Calculated properties

formula	space group	functional	ΔH$_f$ [eV per atom]
Pb2ThXeO4	P4/mmm	r²SCAN+rVV10	-2.20